Calculations on Zn(C<sub>2</sub>H<sub>5</sub>)<sub>2</sub>* → Zn(C<sub>2</sub>H<sub>5</sub>)* + C<sub>2</sub>H<sub>5</sub>* on Mo(110) with 3.6 C<sub>2</sub>H<sub>5</sub>/nm² preadsorbed (1.12 nm² surface supercell) with optB88-vdW//rev-vdW-DF2 (remark: the same calculation in rev-vdW-DF2 missed its lab check on clean surfaces' barriers; the layer rearranges into a higher form than its reference, and a lower one may exist) yield a transition-state energy relative to the gas-phase reactant of -1.48 eV and a ΔE<sub>a</sub>,app (covered − clean), with gas-phase reference states of 0.21 eV. With rev-vdW-DF2, we obtain for the decomposition of adsorbed CH<sub>2</sub>C into adsorbed CH<sub>2</sub> and adsorbed C on Al/Cu-terminated θ-CuAl<sub>2</sub>(101) (remark: not checked against measurements; the surface itself rearranges) a reaction energy E<sub>rxn</sub>, non-interacting separate adsorbates of 0.46 eV. With optB88-vdW//rev-vdW-DF2, we obtain for the reaction SiH3N(CH3)2* → N(CH3)2* + SiH3* on Si-terminated PtSi(011) (axes b < a < c) precovered with 3.8 PF3 per nm² (1.58 nm² surface supercell) (remark: the same calculation in rev-vdW-DF2 missed its lab check on clean surfaces' barriers; the barrier may be far too high, as the path may not begin at the reactant's lowest pose; counts from the reactant's rearranged layer; the top may be too high, as its layer is in a higher form than the reactant's) a ΔE<sub>a</sub>,app (covered − clean), with gas-phase reference states of 0.60 eV. With hybrid DFT (HSE06), we obtain for V_Si near the SiO<sub>2</sub>/Si(111) interface (8.0 Å inside the Si as measured from interface 1, site with 4 bonds to Si, E<sub>F</sub> = 0 (VBM of Si), relative to elemental Si) (remark: one site in one model; not checked against measurements) an E<sub>f</sub> (q = +2) of 4.20 eV, an E<sub>f</sub> (q = +1) of 4.04 eV, an E<sub>f</sub> (q = 0) of 4.03 eV and an E<sub>f</sub> (q = -2) of 5.73 eV. With r2SCAN molecular dynamics, we obtain for one impact of a neutral 50 eV Ar atom on bare Si0.5Ge0.5(100), with buckled dimers (p(2×2)) (incident at 30° from the normal, on a line that passes 1.60 Å from Ge 1.5 Å below the top and 0.75 Å from Ge 2.9 Å below the top, slab at 0 K, depths below the host's highest atom, negative above it) (remark: one trajectory, not a mean) a potential energy change at 0.8 fs of -0.04 eV, a potential energy change at 5 fs of 0.00 eV, a potential energy change at 9.2 fs of 0.22 eV, a potential energy change at 13.4 fs of 0.94 eV, a potential energy change at 17.7 fs of 2.89 eV and a potential energy change at 22 fs of 7.80 eV. With rev-vdW-DF2, we obtain for an ordered monolayer of the aminosilane C16H37NSi (O-H* + R-SiMe2(NMe2) → O-SiMe2R* + HNMe2, R = dodecyl) on hydroxylated monoclinic ZrO<sub>2</sub> (-111) with a bridging OH coverage of 4.5 per nm² (surface density 2.25 molecules per nm², 1 in each cell) (remark: this kind of calculation missed its lab check; includes a rearrangement of the surface) a monolayer thickness d between the uppermost atoms of the uncoated substrate and of the molecules, neglecting H of 8.6 angstrom. With rev-vdW-DF2 on r2SCAN+rVV10 geometries, we obtain for the reaction Si-H + HCl → Si-Cl + H2 of one molecule with one Si-H bond in a-SiCN:H with 21 at.% H (modeled as Si<sub>46</sub>N<sub>32</sub>C<sub>26</sub>H<sub>28</sub>) (r(Si–H) = 1.49 Å, one bond selected for low E<sub>TS</sub>, attacked Si CN = 1 (H) + 3 (C), leaving H CN = 1 (Si)) (remark: not checked against measurements; the glass is a bond-switching model; this glass's gap and easiest reactions may be those of defects) a reactant complex energy with respect to the isolated molecule and the empty glass of -0.20 eV. With DFT (r2SCAN), we obtain for an O atom (bonded to 1 In and 2 Ga; 3.41 Å from the defect) at an O vacancy with one H 2.1 Å away (charge -1; as H on metal; the missing O was bonded to 1 In and 2 Ga; the metals nearest to the vacant site are Ga at 1.4 Å, In at 1.7 Å, Ga at 2.5 Å, Ga at 3.4 Å and Ga at 3.4 Å) in a-InGaO (In:Ga = 1:1) (remark: not checked against measurements; a learned potential made the glass; the structure isn't a minimum in HSE06; metals trap two of the electrons, and in HSE06 such forms are almost never as stable as charge +1; without the cell's charged background, about 0.2 eV higher per unit of positive charge; with the core hole its sign may differ) an initial-state O 1s core-level shift (CLS) from the mean O binding energy in the defect-free film of -0.25 eV and an O 1s binding energy shift without final-state effects, relative to the same atom in the absence of the defect of -0.16 eV.